Simulation summary

compound & space group & case & theory & remark & result \\
\hline
Ta8VCr3Fe4 & P4/mmm & - & TM & doubtful: it includes the strain energy of another functional's geometry & energy of mixing from Ta2CrFe and Ta2VFe in the Pm-3m structure 5.624 meV/atom \\
CsF$_{6}$Pt & R$\bar{3}$m & - & DFT-PBEsol & - & bulk modulus 13 GPa \\
MgZn5O6 & P-4m2 & neutral H interstitial, 48-atom cell, from the pure elements & DFT-r2SCAN & - & formation energy 1.52 eV \\
zinc blende ZnO & - & Pt$_{Zn}$ center, 1 in 16 & DFT-r2SCAN & - & substitution energy 5.69 eV \\